Calculated properties

gaseous Sn(NMe2)⁻, triplet, anion of: (dimethylamido)tin
functional: ωB97X-D3(BJ)
internuclear separation R(Sn–N): 2.135 Å

gaseous Sn(NHMe)4, name: tetrakis(methylamido)tin
functional: ωB97X-D3(BJ)
Sn(center)–N(ligand) distance: 2.009 Å
narrowest N–Sn–N angle: 103 deg
largest nitrogen–tin–nitrogen bond angle: 123 deg

gaseous Sn(hmds)⁻, triplet, anion of: (bis(trimethylsilyl)amido)tin
functional: ωB97X-D3(BJ)
internuclear separation R(Sn–N): 2.205 Å

the intermediate in the aqueous cleavage of the Sn-N bond of Sn(OH)3-NHSn(OH)3 (a cluster model of the oxidised surface of a nitride of Sn) by HCl, 3 further explicit waters, etchant at 1 mol/L, its parts already together, a path on which the metal first binds the new group; at this point: with the bond whole and a new group other than water on the metal
functional: B3LYP-D4/C-PCM
tin–nitrogen separation along the bond to the leaving group: 2.241 Å
Sn–Cl bond distance (new bond): 2.452 Å
new bond–leaving group bond angle: 90 deg

transition state in the aqueous cleavage of the Sn-N bond of Sn(OH)3-NHSn(OH)3 (a cluster model of the oxidised surface of a nitride of Sn) by OH⁻, 3 further explicit waters, etchant at 1 mol/L, hydrolysis; at this point: Sn-N breaks
functional: B3LYP-D4/C-PCM
tin–nitrogen separation along the bond to the leaving group: 3.363 Å
magnitude of the unstable-mode frequency: 85 cm-1

gas-phase ligand exchange Sn(N(CH3)2)4 + AlH3 → SnH(N(CH3)2)3 + AlH2(N(CH3)2)
functional: ωB97X-D3(BJ)
distance between the Sn and N atoms of the reacting bond in the first reactant: 2.01 Å
Sn–N Mayer bond order in the first reactant (reacting bond): 0.87
q(Sn) (Hirshfeld, reactant 1): 0.66 e
reacting Al-H bond distance in reactant 2: 1.59 Å
Al-H Mayer BO (reacting bond, reactant 2): 0.95
Hirshfeld charge of the aluminum atom in the second reactant: 0.49 e

first transition state in the aqueous cleavage of the Sn-N bond of Sn(OH)3-NHSn(OH)3 (a cluster model of the oxidised surface of a nitride of Sn) by HF with H3O⁺, 3 further explicit waters, etchant at 1 mol/L, its parts already together, a path on which the metal first binds the new group; at this point: Sn-F forms
functional: B3LYP-D4/C-PCM
tin–nitrogen separation along the bond to the leaving group: 2.109 Å
magnitude of the unstable-mode frequency: 101 cm-1
length of the partially formed Sn-F bond: 2.726 Å
angle between the forming bond and the leaving-group bond: 73 deg

intermediate in the aqueous cleavage of the Sn-N bond of Sn(OH)3-NHSn(OH)3 (a cluster model of the oxidised surface of a nitride of Sn) by H3PO4, 3 further explicit waters, etchant at 1 mol/L, a path on which the metal first binds the new group; at this point: with the bond whole and a new group other than water on the metal
functional: B3LYP-D4/C-PCM
tin–nitrogen separation along the bond to the leaving group: 2.229 Å